Calculated properties

CuAlTi2O6 (#146) by HSE06 -> calculated band-gap energy 2.22 eV
Sb4SSe2Te3, two-dimensional (2D) nanosheet by revPBE+D3(BJ) -> calculated band-gap energy 0.72 eV